Calculated properties

| compound | symmetry | case | functional | result |
|---|---|---|---|---|
| SrPt3Al2 | P6/mmm | - | HSE06 | D(E) averaged from about 0.4 eV below to about 0.4 eV above E_F 0.205 states/eV per atom |
| Ti2RhNiSb2 | R3m, rhombohedral | phosphorus at the antimony position (next to 3 Ni, 1 Rh and 6 Ti), site fraction 1/8 | vdW-DF-cx | D(E) averaged from about 0.4 eV below to about 0.4 eV above E_F 0.767 states/eV per atom; spin polarization near the Fermi level 17.01 %; net μ_spin per cell 2.244 μ_B; largest atomic spin magnetic moment 0.851 μ_B |